First-principles data

The etch step (*O)3Si(OH) + HF(g) + H2O(g) → (*O)2SiF(OH) + *OH + H2O(g) (HF breaking the Si-O back bond, with H2O as the proton's relay) on amorphous SiO2 with 1.4 free OH per nm² (at the Si that starts bonded to O at 1.62, O at 1.63, O at 1.65 and O at 1.66 Å, whose 1.66 Å bond breaks, 1.45 nm² cell) was studied in transition-state theory on RPBE//r2SCAN+rVV10 (remark: r2SCAN+rVV10 missed its lab check on barriers; a lower adsorbed state, with the proton already passed, may exist; one patch of a glass that a learned potential made; one site of one small amorphous model; the surface is metastable, as it has a lower form), where its decadic logarithm of the barrier-crossing rate constant in s⁻¹ from the adsorbed state at 25 °C equals -4.1, its decadic logarithm of the barrier-crossing rate constant in s⁻¹ from the adsorbed state at 250 °C equals 2.7 and its decadic logarithm of the barrier-crossing rate constant in s⁻¹ from the adsorbed state at 600 °C equals 6.3. Within r2SCAN ΔSCF on r2SCAN+rVV10 geometries, a surface Si atom (bonded to 6 Ni and Si; 1.7 Å below the surface's top heavy atom; one of 8 alike) of clean NiSi(010) slab (Miller indices referred to the Pnma cell with b shortest) (remark: its lab check passed, but had no case like this; the thin slab distorts; the surface is metastable, as it has a lower form) is found to have a Si 2p3/2 core-level binding energy (CLBE, Fermi-level reference, aligned to one measured peak) of 99.35 eV, a silicon 2p3/2 core-electron binding energy shift (ΔCEBE) from the same level in the substrate of -0.21 eV, an initial-state part of BE(Si 2p3/2) − BE(substrate Si 2p3/2) of -0.29 eV and a core-hole screening contribution to the Si 2p3/2 BE shift relative to the substrate signal of 0.08 eV. polar Pca2₁ HfO2 containing Ba on 3.12% of cation sites together with compensating O-site vacancies on 1.56% of O sites ((001) film at -2% biaxial strain, one quasi-random Hf31BaO63 cell, uniform polarization reversal with the polar and spacer layers swapping roles) was studied in GGA-PBEsol (remark: not checked against measurements), where its energy barrier for polarization reversal equals 92.1 meV per formula unit, its energy difference between the reversed and initial states at fixed dopant positions equals 36.9 meV per formula unit and its switched charge density along c divided by two (Ps) equals 55.7 μC/cm². Ge at the Dy position in Dy2O3 in Ia-3 (on the 8a site with 6 O neighbours at a mean 2.28 Å) was studied in DD-RSH-CAM (remark: the host's gap may be too wide; this method missed its lab check; 4f levels left out), where its transition level ε(+/−) measured from the VBM equals 4.90 eV and its transition level ε(+/−) measured down from the CBM equals 1.84 eV. Within r2SCAN molecular dynamics, one impact of a neutral 25 eV Ar atom on amorphous Si3N4 with NH2 and NH (rearranged configuration) (incident along the normal, on a line that passes 1.32 Å from N 3.1 Å below the top and 1.86 Å from N 2.8 Å below the top, slab at 0 K, depths below the host's highest atom, negative above it) (remark: one trajectory, not a mean; a learned potential made the glass) is found to have a total kinetic energy of the slab atoms after 1.2 fs of 0.00 eV, a total kinetic energy of the slab atoms after 7.1 fs of 0.00 eV, a total kinetic energy of the slab atoms after 13 fs of 0.00 eV, a total kinetic energy of the slab atoms after 19 fs of 0.02 eV, a total kinetic energy of the slab atoms after 25.2 fs of 0.36 eV and a total kinetic energy of the slab atoms after 33.8 fs of 4.82 eV. MnP-type PdSn (r2SCAN structure, axes b < a < c) was studied in r2SCAN + spin-orbit coupling + Boltzmann transport with a constant mean free path (remark: the same calculation in r2SCAN missed its lab check), where its Hall carrier density at 295 K from the absolute value of the average Hall coefficient equals 4.04 ×10²² cm⁻³ and its Hall mobility at 295 K divided by the mean free path in nm equals 0.911 cm²/Vs. a perovskite cell of 8 SrTiO3 units with 4 of its strontium atoms replaced by calcium (one quasi-random cell, (001) film at 0% biaxial strain, space group Pm, pseudocubic axes a ≤ b) was studied in GGA-PBEsol (remark: not checked against measurements; the perovskite cell's tilts and polarity may come from its cation order; for one orientation of the dopants; omits the quantum motion that keeps real SrTiO3 non-polar; includes local shifts around the defects), where its average Ti polar off-centering along a equals 0.131 Å, its site-averaged Ti polar displacement δb equals 0.055 Å and its average polar displacement of Ti along c equals 0.000 Å. Cl-decorated O vacancy near the interface of amorphous HfO2 on amorphous In2O3 (5.4 Å into the amorphous HfO2 from interface 1) was studied in HISS (remark: one site in one model; a nearby site is lower; a lower state of another sort isn't counted; a lower structure may be missing; not checked against measurements), where its passivation energy with respect to molecular Cl2 for EF at midgap of amorphous In2O3 (exothermic < 0) equals -1.03 eV and its ΔE of the reaction defect + HCl → passivated defect + 1/2 H2 at EF = midgap of amorphous In2O3 (ΔE < 0 exothermic) equals -0.01 eV. Within PBEsol on r2SCAN+rVV10 geometries, an unsupported (110) nanosheet comprising 4 cationic layers of t-Hf0.5Zr0.5O2 (P42/nmc) (indexed on a 3.6 × 3.6 × 5.2 Å cell, Hf and Zr in alternate planes, with 2 H2O taken up on each face per 26 Å² cell) (remark: the same calculation in r2SCAN+rVV10 missed its lab check; the bare film was held to its symmetry) is found to have a ΔE per adsorbed H2O with respect to the clean film (negative when adsorption is favored) of -1.943 eV. the oxidative reaction of CH3C(O)OOH with the Ge–Ge linkage of Ge(OH)3–GeH3 (a molecular model of germanium) in aqueous medium (3 further explicit waters, etchant at 1 mol/L, multistep oxidation) was studied in ωB97M-V/SMD//B3LYP-D4 (remark: this method missed its lab check; ωB97M-V's barriers for Ge and SiGe are far above those from measured etch rates), where its gas-phase electronic term ΔE‡_gas of the Gibbs energy of activation at 25 °C equals 34.0 kJ mol⁻¹, its continuum solvation correction ΔΔG_solv to the free-energy barrier at 25 °C equals 16.1 kJ mol⁻¹, its zero-point energy contribution to the Gibbs free energy of activation at 25 °C equals 9.0 kJ mol⁻¹, its thermal enthalpy correction to ΔG‡ (excluding ZPE) at 25 °C equals -5.4 kJ mol⁻¹ and its ΔG‡ − ΔH‡ at 25 °C (entropic term, −TΔS‡) equals 66.8 kJ mol⁻¹. Within ωB97M-V//ωB97X-D3(BJ), the reaction TiF2(NH2)⁺(g) → TiF(NH2)⁺(g) + F(g) (remark: not checked against measurements) is found to have an energy change on dissociation at 0 K of 5.23 eV. Within optB88-vdW//rev-vdW-DF2, C2H6(ads) → C2H5(ads) + H(ads) on IrAl(110) with mixed Al/Ir termination (remark: the same calculation in rev-vdW-DF2 missed its lab check) is found to have an activation energy (Ea) relative to the adsorbed reactant state of 0.72 eV and a saddle-point energy with respect to the gaseous reactant of 0.44 eV. Within B2GP-PLYP-D3(BJ)//ωB97X-D3(BJ), the gas-phase dissociative electron attachment e⁻ + SiBr(OMe) → Si(OMe)⁻ + Br (remark: not checked against measurements) is found to have a thermochemical onset at 0 K of 3.53 eV. A complex of F at the O position and H at an interstitial site in monoclinic HfO2 (on the O site with 3 Hf neighbours at a mean 2.08 Å, net spin 1 μB at charge +1 and 0 μB at charge 0, in a metastable form at charge +1) was studied in HSE (remark: one charge is never the lowest (negative U); one vibration describes it poorly; such values missed their lab check), where its Huang–Rhys factor for lattice relaxation after the charge-state change 0 → +1, evaluated in charge state +1 equals 47, its effective phonon energy at charge +1, +1/0 configuration coordinate equals 32 meV, its Huang–Rhys factor for lattice relaxation after the charge-state change +1 → 0, evaluated in charge state 0 equals 46, its effective phonon energy at charge 0, +1/0 configuration coordinate equals 47 meV and its PL FWHM (0 K, electron capture, initial charge +1) equals 0.65 eV. Within r²SCAN, an O atom (bonded to 1 Ga and 3 Zn; 2.57 Å from the defect) at interstitial H (charge -1; as H on metal; nearest metals Zn at 1.7 Å, Ga at 1.7 Å, Zn at 2.3 Å, Zn at 2.7 Å and Ga at 3.1 Å) in amorphous In-Ga-Zn oxide (In:Ga:Zn = 4:1:1) (remark: not checked against measurements; a learned potential made the glass; usually not the lowest form at this charge; without the cell's charged background, about 0.2 eV higher per unit of positive charge; with the core hole its sign may differ) is found to have an initial-state O 1s core-level shift (CLS) from the mean O binding energy in the defect-free film of 0.29 eV and an initial-state ΔBE(O 1s) vs. the same atom without the defect of 0.01 eV. A Zn vacancy defect in B4 OZn (charge +1, spin 3/2, about C3v symmetry, nucleus: O with 4 Zn at 1.95 to 1.98 Å, 3.04 Å from the atom with the most spin, mean of 6 alike) was studied in HSE, where its ¹⁷O principal hyperfine coupling constant (smallest in magnitude) equals 0.76 MHz, its ¹⁷O A-tensor eigenvalue of intermediate magnitude equals 0.81 MHz, its ¹⁷O HFC principal value Aii (greatest in magnitude) equals -4.92 MHz and its core correction A1c to the ¹⁷O Fermi-contact hyperfine coupling equals 1.57 MHz. Within ωB97M-V//ωB97X-D3(BJ), gaseous TaCl2I (name: dichloroiodotantalum) (remark: a ground state's spin is unsure) is found to have a Ta 5d contribution to the orbital from which the electron is removed in vertical ionisation of 73 %, an I 5p contribution to the orbital from which the electron is removed in vertical ionisation of 18 %, a Cl 3p contribution to the orbital from which the electron is removed in vertical ionisation of 5 % and a root-mean-square (RMS) radius of the orbital from which the electron is removed in vertical ionization of 1.7 Å. Within CCSD(T)//ωB97X-D3(BJ), gas-phase CH2FCHF2 fragmenting into CHF2CHF and atomic hydrogen (parent molecule: 1,1,2-trifluoroethane) (remark: not checked against measurements) is found to have a ΔE_diss(0 K) of 4.31 eV. Al_Ti at the (011) twin boundary in C54 TiSi2 (one solute atom per 1.13 nm², with a the shortest axis and c the longest) was studied in GGA-PBEsol (remark: not checked against measurements; the fracture surfaces are metastable), where its Rice-Wang change in cleavage work per impurity atom (negative when embrittling), impurity at its minimum-energy site on either cleaved surface equals -1.94 eV. Within PBEsol on HSE06 geometries, a Si dangling bond (backed by three O) (charge 0; spin moment 1 μB; 4.6 Å into the amorphous SiO2 from the interface at the Si face (0001) of 4H-SiC; nearest its centre are Si at 0.0 Å, O at 1.6 Å and O at 1.6 Å) in a stack of 4H-SiC with SiO2 films on its polar faces (remark: atoms' shifts narrowly missed their lab check; one small model of the interface) is found to have a change in initial-state Si 2p binding energy caused by the defect at one atom 0.0 Å from its centre of 0.28 eV, a mean defect-induced chemical shift of the oxygen 1s binding energy (initial state, 2 atoms at 1.6 Å from the defect centre) of 0.09 eV, a change in initial-state O 1s binding energy caused by the defect at one atom 1.7 Å from its centre of 0.08 eV, a change in initial-state O 1s binding energy caused by the defect at one atom 2.7 Å from its centre of 0.04 eV, a mean defect-induced chemical shift of the silicon 2p binding energy (initial state, 2 atoms at 2.8 Å from the defect centre) of 0.02 eV and a change in initial-state Si 2p binding energy caused by the defect at one atom 3.1 Å from its centre of 0.02 eV. Within rev-vdW-DF2 on r2SCAN+rVV10 geometries, an Re adatom on free-standing bicrystalline graphene with a pentagon-heptagon tilt boundary, θ = 21.8° (remark: the same calculation in r2SCAN+rVV10 missed its lab check; a second code binds it more weakly) is found to have a −ΔE_ads at the most stable site, relative to the free atom of 0.38 eV and a relative energy of the permeation transition state (reference: isolated atom) of 1.76 eV. An O atom (bonded to 3 In; 3.67 Å from the defect) at interstitial H (charge -1; as a hydroxyl; nearest metals Ga at 2.4 Å, Ga at 2.5 Å, In at 2.7 Å, In at 2.7 Å and Ga at 2.7 Å) in amorphous In-Ga oxide (In:Ga = 1:1) was studied in r²SCAN (remark: not checked against measurements; a learned potential made the glass; metals trap two of the electrons, and in HSE06 such forms are almost never as stable as charge +1; includes a lasting rearrangement of the glass; without the cell's charged background, about 0.2 eV higher per unit of positive charge; with the core hole its sign may differ), where its initial-state O 1s core-level shift (CLS) from the mean O binding energy in the defect-free film equals -0.50 eV and its initial-state ΔBE(O 1s) vs. the same atom without the defect equals -0.24 eV. the coincidence interface of Ru(0001) with Ti(0001) (matched at 16:13 surface cells, rotated by 13.9°, Ti strained by 2.2% and 2.2%) was studied in r²SCAN (remark: an idealized interface), where its lowest formation energy of an interfacial Ru vacancy (against bulk Ru) equals 2.05 eV. gaseous NiCl2(NCMe) (name: (acetonitrile)dichloronickel) was studied in ωB97M-V without VV10//ωB97X-D3(BJ), where its permanent dipole moment equals 8.78 D. One Ar atom in amorphous carbon-doped silicon oxide (SiCOH) with a methyl/Si molar ratio of unity (represented by Si22C22O33H66) (at one cell's lowest site, centred 2.87 Å from the nearest atom of the undisturbed glass, closest contact Ar to H 2.94 Å, at rest) was studied in r2SCAN+rVV10 (remark: the glass is a bond-switching model), where its Bader effective charge of argon equals -0.01 e, its largest atomic displacement u_max (glass atoms only) equals 0.11 Å and its ΔE_strain of the amorphous host equals 0.00 eV. Within r²SCAN, the Σ57 (774)[1-10] symmetric tilt grain boundary in bcc Mo (remark: this method missed its lab check) is found to have a grain boundary energy per unit area of 2.201 J/m² and a V_exc per unit area of 0.25 Å. interstitial H in amorphous In-Ga-Zn oxide (In:Ga:Zn = 3:1:2) (mean over sites) was studied in HISS (remark: a learned potential made the glass; not checked against measurements; in r2SCAN it would probably ionise first at some sites), where its smallest activation energy for an elementary H jump between metal cations, charge state -1 equals 0.91 eV. HCl/a-InGaZnO4 (coverage 1.7 nm⁻², clean starting surface) (1.16 nm² cell) was studied in r2SCAN+rVV10 (remark: a rebuilt layer, which a real surface needn't reach; one patch of a glass that a learned potential made), where its mean net atomic charge (Bader) before modification, surface O that gains 1 added H neighbours equals -1.20 e, its avg. Bader partial charge, surface O carrying 1 added H, after modification equals -1.23 e, its mean length of the intact back bonds to Ga, In before the modification (surface O bonded to 1 H of the added atoms) equals 1.864 Å and its mean length of the intact back bonds to Ga, In after the modification (surface O bonded to 1 H of the added atoms) equals 1.930 Å. Within PBE0-D3(BJ)//ωB97X-D3(BJ), the gas-phase ligand exchange Mo(CH2CHCH2)Cp(CO)2 + AlCl3 → MoCpCl(CO)2 + Al(CH2CHCH2)Cl2 (remark: not checked against measurements) is found to have a H(TS) − ΣH(isolated starting reactants) at 298 K for step 1 of 2 on the singlet path of 26.0 kJ mol⁻¹. Within transition-state theory on RPBE//r2SCAN+rVV10, the reaction PH3(g) → PH2* + H* (dissociative adsorption; PH2 goes to the Ga atom and H to the Ge atom) at the two atoms of one dimer (bare Ge and bare Ga) on adsorbate-free Ge(001)-(2×1) (2.56 nm² cell) (remark: r2SCAN+rVV10 missed its lab check on barriers; the adsorbed state is at another site) is found to have a log k (base 10, s⁻¹) referenced to the adsorbed state, T = 300 °C of 3.7, a log k (base 10, s⁻¹) referenced to the adsorbed state, T = 400 °C of 5.0 and a log k (base 10, s⁻¹) referenced to the adsorbed state, T = 500 °C of 6.0. The reaction SiH2Cl2(g) → SiHCl2* + H* (dissociative adsorption) at the two atoms of one dimer (bare Si and bare Si) on bare Si(001)-2×1 surface with one Ge atom occupying the closest equivalent top-layer position that has no bond to the site (2.36 nm² cell) was studied in transition-state theory on r2SCAN+rVV10 (remark: this method missed its lab check on barriers), where its log10 of the reaction rate per free site in s⁻¹ from the gas at 1 Torr and 400 °C equals 2.6, its log10 of the reaction rate per free site in s⁻¹ from the gas at 1 Torr and 600 °C equals 2.3, its log10 of the reaction rate per free site in s⁻¹ from the gas at 1 Torr and 800 °C equals 2.2, its log10 of the reaction rate per free site in s⁻¹ from the gas at 1 Torr and 1000 °C equals 2.2, its log k (base 10, s⁻¹) referenced to the adsorbed state, T = 400 °C equals 10.2 and its log k (base 10, s⁻¹) referenced to the adsorbed state, T = 600 °C equals 10.5. Within r2SCAN+rVV10 on rescaled PBEsol geometries, the surface step with line direction [1-10] on the (110) plane of Si2W (C11b structure, unreconstructed, one layer high, from the vicinal (2 2 -1) surface with terraces 15.6 Å wide, third lowest-energy edge termination in PBEsol at midway chemical potentials, whose least coordinated atom is W with 5 neighbours, with 1 fewer Si atom per period than the crystal and its terraces would have) (remark: this method missed its lab check) is found to have a ledge energy per edge period with μ at the mean of its pure-element bounds of 1784 meV, a step formation energy β per unit length (chemical potentials halfway between the elemental limits) of 393.2 meV/Å, a step formation energy per period in the W-rich limit (μ_W of pure W) of 1537 meV and a step formation energy per period in the Si-rich limit (μ_Si of pure Si) of 2031 meV.